{"compound": "amorphous multicomponent oxide with In, Ga and Zn cations in a mole ratio of 3:2:1", "system": "O atom (neighbours In at 2.07 Å (which has 5 O), In at 2.16 Å (5 O), In at 2.17 Å (5 O), In at 2.30 Å (5 O)), defect-free, quenched sample 6, 1 eV broadening, energy scale calibrated to ZnO's measured peak", "method": "LAK with a full core hole on r2SCAN geometries", "remark": "not checked against measurements; a learned potential made the glass", "peak cross-section of the O K-edge absorption (1st of 2 peaks) [Mb]": 1.11, "peak cross-section of the O K-edge absorption (2nd of 2 peaks) [Mb]": 0.89}
{"compound": "amorphous multicomponent oxide with In, Ga and Zn cations in a mole ratio of 2:3:1", "system": "O atom (neighbours Ga at 1.87 Å (which has 4 O), In at 2.20 Å (6 O), Zn at 2.22 Å (5 O), In at 2.24 Å (6 O)), defect-free, quenched sample 7, 1 eV broadening, energy scale calibrated to ZnO's measured peak", "method": "r2SCAN with half a core hole", "remark": "such values missed their lab check; a learned potential made the glass", "onset of the O K-edge absorption (where the cross-section reaches 0.25 Mb) [eV]": 531.95, "centroid of the O K-edge absorption (over 528 to 548 eV) [eV]": 538.59, "peak energy of the O K-edge absorption (1st of 4 peaks) [eV]": 533.6, "peak energy of the O K-edge absorption (2nd of 4 peaks) [eV]": 535.3, "peak energy of the O K-edge absorption (3rd of 4 peaks) [eV]": 540.2, "peak energy of the O K-edge absorption (4th of 4 peaks) [eV]": 545.1}
{"compound": "Mg diffusing along the (11-21)[1-100] STGB of hcp Ru", "method": "r²SCAN", "remark": "this method missed its lab check", "migration barrier of the pair of substitutional Mg and a vacancy on Ru sites (along [1-100]) [eV]": 1.62, "migration barrier of the pair of substitutional Mg and a vacancy on Ru sites (along [11-2-6]) [eV]": 1.62}
{"compound": "MgZnO2(Pmc21):Sb_Zn 6.25%, 1.3×10²¹ cm⁻³", "system": "ordered alloy, periodic array of neutral dopants, at the undoped r2SCAN lattice, site symmetry m, no spin-orbit coupling", "method": "LAK on r2SCAN geometries", "remark": "not checked against measurements; another form is close in energy, and other methods may prefer it", "computed mean energy of the impurity band in the gap (above the valence band edge) [eV]": 0.92, "computed bottom of the impurity band in the gap (above the valence band edge) [eV]": 0.82, "computed top of the impurity band in the gap (above the valence band edge) [eV]": 0.97, "filling of the impurity band in the gap [%]": 100, "share on Sb of the impurity band in the gap [%]": 20, "share on Sb's neighbors of the impurity band in the gap [%]": 51}
{"compound": "aqueous cleavage of the Si-O bond of Si(OH)2-O in the ring Si(OH)2O(SiH2O)4 (a cluster model of SiO2) by HF2⁻ with NH4⁺", "system": "3 further explicit waters, etchant at 1 mol/L, its parts already together, associative path", "method": "ωB97M-V/C-PCM//B3LYP-D4", "remark": "this method missed its lab check; the change with temperature is unreliable", "log10 of the Eyring rate per bond in s⁻¹ (80 °C, 1 mol/L of preassociated etchant)": 4.8}
{"compound": "gas-phase dissociative electron attachment e⁻ + La(OH)(OiPr)2 → La(OH)(OiPr) + OiPr⁻", "method": "B2GP-PLYP-D3(BJ)//ωB97X-D3(BJ)", "remark": "not checked against measurements", "thermochemical threshold energy at 0 K [eV]": 2.96}
{"compound": "wurtzite AlN", "space_group": "P63mc", "system": "Y on Al's site next to interstitial H, charge +1", "method": "r²SCAN", "remark": "such values missed their lab check", "initial-state N 1s binding-energy shift from the perfect crystal (one atom 0.6 Å from the defect's centre) [eV]": 1.80, "initial-state N 1s binding-energy shift from the perfect crystal (one atom 2.9 Å from the defect's centre) [eV]": 1.04, "initial-state N 1s binding-energy shift from the perfect crystal (one atom 3.1 Å from the defect's centre, the lower in value of 2 sorts there) [eV]": 0.22, "initial-state N 1s binding-energy shift from the perfect crystal (mean over 3 atoms 3.1 Å from the defect's centre, the higher in value of 2 sorts there) [eV]": 0.70, "initial-state N 1s binding-energy shift from the perfect crystal (mean over 2 atoms 3.2 Å from the defect's centre, the lower in value of 2 sorts there) [eV]": 0.08, "initial-state N 1s binding-energy shift from the perfect crystal (mean over 2 atoms 3.2 Å from the defect's centre, the higher in value of 2 sorts there) [eV]": 0.49}
{"compound": "elementary step RhCl(PF3)2* → Rh(PF3)2* + Cl* on Al-covered Rh(111) with 11.4 preadsorbed Al atoms per nm²", "system": "1.57 nm² cell", "method": "rev-vdW-DF2", "remark": "this method missed its lab check on clean surfaces' barriers; the surface itself rearranges; counts from the reactant's rearranged layer; the top may be too high, as its layer is in a higher form than the reactant's; the search may have missed a lower arrangement of the layer; the clean surface's value is doubtful", "energy of the transition state less that on the clean surface, both relative to the gas [eV]": -1.18}
{"compound": "clean (111) surface of copper", "system": "one impact of a neutral 75 eV Ar atom, incident along the normal, aimed at a point 0.1 Å from the highest Cu atom, on a line that passes 0.10 Å from Cu at the top and 1.36 Å from Cu 2.1 Å below the top, slab at 0 K, depths below the host's highest atom, negative above it", "method": "r2SCAN molecular dynamics", "remark": "the pseudopotentials make the closest collision's repulsion too high; one trajectory, not a mean", "gain in potential energy (at 500.9 fs) [eV]": 12.54}
{"compound": "α-gallium oxide", "system": "substitutional nickel on the gallium site, charge -1, 2 unpaired electrons, no free-carrier scattering, averaged over directions", "method": "HSE06 (partly with r2SCAN force constants) + T-matrix and Boltzmann transport", "remark": "the same calculation in r2SCAN missed its lab check on dopants that give free carriers; the defect's scattering is probably a little low; leaves out scattering by the defect's spin or reorientation", "lattice thermal conductivity at 300 K (1e17 defects/cm³) [W/(m K)]": 14.7, "lattice thermal conductivity at 300 K (1e18 defects/cm³) [W/(m K)]": 14.7, "lattice thermal conductivity at 300 K (1e19 defects/cm³) [W/(m K)]": 14.7, "lattice thermal conductivity at 300 K (1e20 defects/cm³) [W/(m K)]": 14.5, "lattice thermal conductivity at 300 K (1e21 defects/cm³) [W/(m K)]": 13.0}
{"compound": "rutile TiO2 with 2 Ga for Ti and 1 O vacancy in 8 formula units", "system": "lowest arrangement found, (110) film clamped to the lattice of SnO2, space group P1", "method": "r2SCAN+rVV10", "remark": "not checked against measurements; for one orientation of the dopants; the film keeps a shear from its dopants' order", "strain imposed on the film's plane through the basal lattice constant (positive if tensile) [%]": 3.64, "strain imposed on the film's plane through lattice constant c (positive if tensile) [%]": 7.64}
{"compound": "MgZnO2(Pmc21):Al_Mg 6.25%, 1.3×10²¹ cm⁻³", "system": "ordered alloy, periodic array of neutral dopants, at the undoped r2SCAN lattice, no spin-orbit coupling", "method": "LAK on r2SCAN geometries", "remark": "the same calculation in HSE06 missed its lab check", "Fermi level above the valence band edge [eV]": 3.887, "rise of the absorption edge [eV]": 1.045, "optical effective mass of the electrons [m_e]": 0.508, "unscreened plasma energy [eV]": 1.90}
{"compound": "vacant N site with O introduced at the defect near the boundary between Si3N4 and (001)-oriented Si", "system": "0.3 Å into the amorphous Si3N4 from interface 1", "method": "HSE", "remark": "one site in one model", "net spin moment (charge state -1) [μB]": 0.00, "length of the O atom's shortest bond, to Si (charge state -1) [Å]": 1.623, "intrinsic atomic orbital (IAO) charge of the O atom (charge state -1) [e]": -0.90}
{"compound": "In2O3 in the amorphous phase", "system": "In atom (bonded to 6 O; 3.94 Å from the defect) at an O vacancy (charge +2; the missing O was bonded to 3 In; nearest metals In at 2.2 Å, In at 2.4 Å, In at 2.6 Å, In at 3.0 Å and In at 3.4 Å)", "method": "HSE06 on r2SCAN geometries", "remark": "such values missed their lab check, which had only other elements; a learned potential made the glass", "quadrupole coupling C_Q of ¹¹⁵In [MHz]": -202}
{"compound": "wurtzite GaN", "space_group": "P63mc", "system": "Mn on Ga's site next to Si on Ga's site, charge 0, Cs symmetry, local vibrational mode: the highest of 8, mainly a stretch of N-Si", "method": "PBEsol at r2SCAN's lattice", "harmonic wavenumber [cm-1]": 803}
{"compound": "BH2OC(CH3)(CHC(CH3)(O))* → acac* + BH2* on Ni(111)", "system": "acac: acetylacetonate", "method": "harmonic transition-state theory on r2SCAN+rVV10//rev-vdW-DF2", "remark": "the same calculation in rev-vdW-DF2 missed its lab check on barriers; a lower, chelated state may have been missed", "log10 of the forward rate constant in s⁻¹ (200 °C)": 4.7, "log10 of the forward rate constant in s⁻¹ (300 °C)": 6.2, "log10 of the forward rate constant in s⁻¹ (400 °C)": 7.3}